DFT results

amorphous-phase In2O3, In atom (bonded to 6 O; 2.66 Å from the defect) at an O vacancy (charge +2; the missing O was bonded to 4 In; nearest metals In at 2.0 Å, In at 2.4 Å, In at 2.5 Å, In at 2.7 Å and In at 3.2 Å)
functional: r2SCAN
remark: such values missed their lab check, which had only other elements; a learned potential made the glass; includes a lasting rearrangement of the glass; the sign means little, as η is near 1
¹¹⁵In NMR quadrupolar coupling parameter C_Q: -153 MHz
quadrupole asymmetry parameter η: 0.99

dissociative electron ionisation of an isolated SbCl2Br molecule into SbCl2⁺, atomic bromine and 2 outgoing electrons
functional: CCSD(T)//ωB97X-D3(BJ)
remark: not checked against measurements
thermochemical threshold at 0 K: 11.05 eV

SiC [P63mc], recoiling Si atom, 4H polytype, on one of the polytype's inequivalent sites, bonded to 4 C, 192-atom cell at 0 K, kicked along [1 -0.01 -0.99 -0.23], 4° from pointing at a bonded neighbour, on a line that passes 0.1 Å from the C atom 1.9 Å ahead, one trajectory after a recoil of 20.6 eV
functional: r2SCAN molecular dynamics
time of maximum potential energy: 39.7 fs
distance between the recoiling atom and its original site at the time of maximum PE: 0.85 Å
minimum C–C distance reached in the cell: 1.29 Å
C–Si distance of closest approach in the simulation cell: 1.33 Å
minimum Si–Si distance reached in the cell: 2.33 Å

second transition state in the aqueous cleavage of the Ti-N bond of Ti(OOH)(OH)2-NHTi(OH)3 (a cluster model of titanium nitride in peroxide) by HO2⁻ (keeping its O-O bond), 3 further explicit waters, etchant at 1 mol/L, a path on which the metal first binds the new group; at this point: 2 H transfers
functional: B3LYP-D4/C-PCM
Ti–N(leaving group) distance: 2.133 Å
imaginary frequency magnitude: 338 cm⁻¹

amorphous WO3 with 4.1 OH per nm² (a model of tungsten's native oxide), bis(ethylcyclopentadienyl)ruthenium adsorbed on a full inhibitor layer of trimethoxy(propyl)silane (bound by Si(nPr)(OMe)3 + H* → SiC5H13O2* + CH4O; 2.0 per nm²), less one molecule per cell,, 1.46 nm² cell
functional: HSE06-D3(BJ)//r2SCAN+rVV10
remark: not checked against measurements; one patch of a glass that a learned potential made
molecular ΔE_ads (negative for binding): -1.17 eV

Ru(4-1-30) surface [P63/mmc], unreconstructed stepped surface, (10-10) terraces with closely spaced top two planes, PBEsol minimum-energy edge termination with 7-fold coordinated Ru as its least coordinated atom
functional: LDA on rescaled PBEsol geometries
remark: not checked against measurements
work function: 4.93 eV
experimental value: Ru (hcp, P63/mmc): work function = 4.52 eV (photoelectric)

the reaction SiCl2N(CH3)2* → N(CH3)2* + SiCl2* on Si-terminated hexagonal MoSi2(10-11)
functional: rev-vdW-DF2
remark: this method missed its lab check; no saddle was found on the path
Ea along the proposed path (from the adsorbed reactant): 0.48 eV

monoclinic HfO2 [P21/c], Na on Hf's site, net spin 1 μB at charge 0 and 0 μB at charge -1, in a metastable form at charge 0
functional: DD-r2SCAN
remark: the host also self-traps holes; from an extrapolated curve; such barriers missed their lab check, and real ones can be far lower
classical thermal barrier for hole capture from the 1D configuration-coordinate model, starting charge state -1: 0.00 eV
ΔEb for h⁺ capture (Marcus), initial charge state -1: 0.00 eV

amorphous-phase InGaZnO4, O atom (neighbours Ga at 1.88 Å (which has 5 O), Zn at 1.96 Å (4 O), In at 2.18 Å (5 O); 2.68 Å from the defect) at interstitial H (charge -1; as H on metal; nearest metals In at 1.9 Å, In at 1.9 Å, Ga at 2.8 Å, Ga at 2.8 Å and Zn at 3.2 Å)
functional: r2SCAN
remark: such values missed their lab check; a learned potential made the glass; usually not the lowest form at this charge; includes a lasting rearrangement of the glass
oxygen-17 quadrupolar coupling C_Q: 3.51 MHz
quadrupole asymmetry parameter η: 0.24

a-GaZnO (Ga:Zn = 1:2), Ga atom (bonded to 4 O; 3.72 Å from the defect) at interstitial H (charge +1; as a hydroxyl; nearest metals Zn at 2.5 Å, Zn at 2.5 Å, Zn at 2.7 Å, Zn at 2.9 Å and Zn at 3.2 Å)
functional: HSE06 on r2SCAN geometries
remark: such values missed their lab check; a learned potential made the glass; includes a lasting rearrangement of the glass; the sign means little, as η is near 1
⁷¹Ga quadrupolar coupling constant C_Q: 17.2 MHz

perovskite modification of SrTiO3, (111) film clamped to the lattice of LaNiO3, space group C2/m, pseudocubic axes a ≤ b ≤ c
functional: LDA
remark: the same calculation in PBEsol on the r2SCAN+rVV10 structure missed its lab check
aa component of the electronic dielectric tensor: 6.27
ion-clamped dielectric constant along b: 6.37
ε∞ along c: 6.37

Si(100)-(2×1), with one NH2 and one H on each dimer, and every NH2 on the same side of the row, surface Si atom (bonded to 3 Si, and to Cl of the adsorbate; 1.7 Å below the adsorbate-free surface's top heavy atom) beside reacted SiH2Cl2 (split into ClH4NSi (with NH2 from the slab, with no bond to the surface) and Cl (on Si)), coverage 0.85 per nm²
functional: HSE06 ΔSCF on r2SCAN+rVV10 geometries
remark: its lab check passed, but had no case like this; other products may be lower
binding energy Eb of the silicon 2p3/2 level with respect to the vacuum level of the surface without adsorbates (calibrated to one measured line): 104.44 eV
Si 2p3/2 CLS relative to the substrate component: 1.09 eV

SiO2(101) surface (α-cristobalite) bearing 4.9 OH/nm² as single silanols, reaction O-Zr(C5H5)(NMe2)2* + O3 → O-Zr(C5H5)(NMe2)(NMeCH2-OOOH)* (oxidant's insertion; following O-H* + ZrCp(NMe2)3 → O-Zr(C5H5)(NMe2)2* + HNMe2; the grafted Zr is bonded to one O of the surface), surface supercell of 1.63 nm²
functional: r2SCAN+rVV10
remark: not checked against measurements; a lower path may exist; an electron probably moves on adsorption; one determinant describes ozone poorly; the surface has already gained unpaired spins
transition-state energy relative to the adsorbed state: 0.52 eV

the product complex of the gas-phase ligand exchange MoOF4 + AlH3 → MoH(O)F3 + AlH2F, singlet
functional: ωB97X-D3(BJ) (ωB97X-V for some structures)
S − ΣS(free reactants) at 298 K, 1 bar: -126.4 J/(mol K)

gas-phase protolysis Ru(EtCp)(dmpd) + CH3OH → Ru(CH3O)(dmpd) + EtCpH, EtCpH: 1-ethylcyclopentadiene, dmpd: 2,4-dimethylpentadienyl
functional: transition-state theory with Eckart tunneling on ωB97M-V//ωB97X-D3(BJ)
remark: this method missed its lab check on rates
log₁₀ of the second-order rate constant (cm³ molecule⁻¹ s⁻¹) in the infinite-pressure limit at 100 °C: -38.8
log₁₀ of the second-order rate constant (cm³ molecule⁻¹ s⁻¹) in the infinite-pressure limit at 200 °C: -33.7
log₁₀ of the second-order rate constant (cm³ molecule⁻¹ s⁻¹) in the infinite-pressure limit at 300 °C: -30.3
log₁₀ of the second-order rate constant (cm³ molecule⁻¹ s⁻¹) in the infinite-pressure limit at 400 °C: -28.0

gas-phase dissociative electron attachment e⁻ + WCpH → WH + Cp⁻
functional: B2GP-PLYP-D3(BJ)//ωB97X-D3(BJ)
remark: not checked against measurements
thermochemical threshold at 0 K: 2.62 eV

orthorhombic Pca2_1 Hf0.5Zr0.5O2 doped with Ge on 3.12% of the cation sites, with uncompensated vacancies on 1.56% of the O sites, 0 GPa, Zr16Hf15GeO63 quasirandom supercell, single configuration, single domain, 1-axis on the long axis, 3-axis on the polarization vector as defined from cubic fluorite
functional: LDA
remark: not checked against measurements
stiffness coefficient C44: 86 GPa
stiffness coefficient C55: 91 GPa
stiffness coefficient C66: 123 GPa

amorphous indium gallium zinc oxide with an atomic ratio of In:Ga:Zn = 4:1:1, O atom (bonded to 3 In; 3.07 Å from the defect) at interstitial H (charge +1; as a hydroxyl; nearest metals In at 2.7 Å, In at 2.8 Å, In at 2.9 Å, In at 3.0 Å and In at 3.1 Å)
functional: LAK on r2SCAN geometries
remark: such values missed their lab check; a learned potential made the glass; includes a lasting rearrangement of the glass
oxygen-17 quadrupolar coupling C_Q: 4.55 MHz

alpha-Al2O3, germanium-for-aluminum substitution (Ge(Al)), charge state +1
functional: r2SCAN
Ge displacement from the ideal lattice site: 0.01 Å

dissociation of adsorbed AlCl2 into adsorbed AlCl and Cl on the Al/Sc-terminated Al3Sc(111) surface
functional: optB88-vdW//rev-vdW-DF2
remark: this method puts whole depositions too far uphill
ΔEr (each adsorbed species calculated separately): -0.04 eV

one Ca atom on a perfect, vacancy-free 1T-PtS2 ML sheet (freestanding), landing site, 48 atoms in the sheet supercell
functional: r2SCAN+rVV10
E_HOMO − E_vac (atom side): -4.42 eV
E_LUMO − E_vac (atom side): -3.81 eV

NH3 adsorbed on fluorinated bixbyite Y2O3(111) with 3.1 bridging F per nm², molecularly adsorbed at 0.52 per nm²
functional: rev-vdW-DF2//r2SCAN+rVV10
remark: not checked against measurements
energy of adsorption, negative when adsorption is favorable: -0.97 eV

the aqueous reaction H3PO4 + Ge(OH)3(OGe(OH)3) → P(O)(OH)2(OGe(OH)3) + Ge(OH)4, undissociated molecules at 1 mol/L in pure water, no explicit solvent
functional: ωB97M-V/C-PCM//B3LYP-D4
remark: checked against only a few measurements
change in Gibbs energy on reaction at 25 °C: 4.0 kJ/mol

a-GaZnO (Ga:Zn = 1:5), Zn atom (bonded to 3 O at 1.82 to 1.93 Å), melt-quench model no. 2, without defects
functional: HSE06 on r2SCAN geometries
remark: such values missed their lab check; a learned potential made the glass
C_Q(⁶⁷Zn): 55.0 MHz